Computed values

| Formula | Symmetry | Case | Functional | Remark | Result |
|---|---|---|---|---|---|
| Cs2KI3(10-10) surface | P-3m1, no. 164 | t_film = 13.6 Å | DFT (r2SCAN) | - | IP 5.5 eV |
| Ti8In | I4/mmm | (001) surface, 5.9 Å film | DFT-PBEsol | - | density of electronic states g(E) within roughly 0.2 eV on either side of the Fermi level 1.290 states/eV per atom |
| Sn5Se6 | C2/m, no. 12 | point defect In_Sn (site 3 of 3), 20% In doping | mBEEF | - | density of electronic states g(E) within roughly 0.4 eV on either side of the Fermi level 0.329 states/eV per atom |
| NbPtSi | Pnma | (001) surface, 14.7 Å film | DFT (r2SCAN) | - | density of electronic states g(E) within roughly 0.2 eV on either side of the Fermi level 0.627 states/eV per atom |
| Ni2Ga2Al(11-20) surface | P-3m1, no. 164 | t_film = 6.0 Å | HISS+SOC | - | calculated band gap 0.0 eV |
| Ba3Sr3Ca | P63/m, no. 176 | - | SOGGA11 | - | density of electronic states g(E) within roughly 0.4 eV on either side of the Fermi level 1.633 states/eV per atom |
| Nb3Rh(110) surface | Fm-3m, no. 225 | t_film = 4.5 Å | PBEsol+DMFT | - | largest local d moment surviving at long times in the paramagnet 0.122 μ_B; largest instantaneous d-shell magnetic moment 1.756 μ_B; quasi-particle mass in units of the bare band mass 1.136 |
| Ca2HfIr3 | P63/mmc, no. 194 | - | OFR2 | doubtful: it includes the strain energy of another functional's geometry | heat of formation -0.6 eV/atom |
| NaIBr3(001) surface | P-1, no. 2 | t_film = 16.1 Å | TM | - | EA 4.7 eV |
| Mn3Ga | - | film with its surfaces parallel to the (10-10) planes, slab thickness of about 9 Å | hybrid DFT (HSE06) | not the ground state; doubtful: the result may owe much to the strain of another method's geometry | vacuum work function 4.6 eV |
| MgSc2Ir | Fm-3m, no. 225 | point defect Hf_Sc, substitution level 1/16 | DFT-PBEsol | - | energy of substitution 0.2 eV |
| Nb5Ru6Pd(001) surface | Immm, no. 71 | t_film = 6.4 Å | PET-OMat-S (machine-learned potential) | - | surface energy σ 2.5 J/m2 |
| Mg2Rh3Si | Cmmm, no. 65 | neutral point defect V_Mg (next to 4 Mg, 8 Rh and 2 Si), simulation box of 36 atoms | r2SCAN+SOC | - | density of electronic states g(E) within roughly 0.4 eV on either side of the Fermi level 0.297 states/eV per atom |
| scheelite-type lutetium orthovanadate | - | point defect K_Lu, substitution level 1/8 | DFT (r2SCAN) | - | energy of substitution 10.2 eV |
| AgIn3 | Pm-3m, no. 221 | point defect Mg_In (10-fold site), substitution level 1/18 | DFT-PBEsol | doubtful | density of electronic states g(E) within roughly 0.4 eV on either side of the Fermi level 0.411 states/eV per atom |
| ScFe4P2(001) surface | P42/mnm, no. 136 | t_film = 8.8 Å | MACE-MPA-0 (machine-learned potential) | - | surface energy σ 2.0 J/m2 |
| SrZnSn | P63/mmc, no. 194 | point defect Al_Zn, substitution level 1/8 | vdW-DF2 | - | density of electronic states g(E) within roughly 0.4 eV on either side of the Fermi level 0.354 states/eV per atom |
| CoSn8 | P31m | neutral Sn interstitial, 27-atom cell, Co-rich | MACE-MPA-0 (machine-learned potential) | - | defect formation energy 0.2 eV |
| In2Ga3Al2N7 | Cm, no. 8 | neutral point defect V_N (next to 3 Ga and 1 In), simulation box of 42 atoms | vdW-DF-cx | - | calculated widest band gap in the vicinity of the Fermi level 1.849 eV; calculated energy separation between the highest filled and lowest empty states 0.000 eV |
| Mg2ZnSSe2 | Cmc21 | Cd substituting for Zn, 1 in 8 | hybrid DFT (HSE06) | - | a-axis lattice constant 12.39 Å; unit-cell edge length b 7.106 Å; cell length c 6.618 Å; average of the 4 shortest interatomic distances from the doping site 2.581 Å; relative change in mean atomic volume 0.983 % |
| CoNiCuSi | F-43m, no. 216 | neutral point defect Si_Ni, 32-site supercell, all Δμ = 0 relative to the elemental phases | hybrid DFT (HSE06) | doubtful: it includes the strain energy of another functional's geometry | defect formation energy 1.5 eV |
| Y3PdAg2 | P4/mmm, no. 123 | point defect Au_Pd, substitution level 1/4 | vdW-DF-C09 | doubtful: it includes the strain energy of another functional's geometry | energy of substitution -0.1 eV |
| La3Ni4Si2(010) surface | C2/m, no. 12 | t_film = 8.0 Å | HSE12 | - | vacuum work function 3.5 eV |
| Ga4P3Sb(010) surface | Cm, no. 8 | t_film = 7.9 Å | SevenNet-l3i5 (machine-learned potential) | - | surface energy σ 0.6 J/m2 |